Simulation summary

When Li4Be2SnGe (P-4m2, No. 115) is calculated with LDA, the energy of mixing from Li2BeSn and Li2BeGe in the F-43m structure is 10.56 meV/atom.